Computed values

Task: estimate the EAM (force field) result for PtTi2Cu8 (space group C2/m).
Answer: volume 12.8 Å³ per atom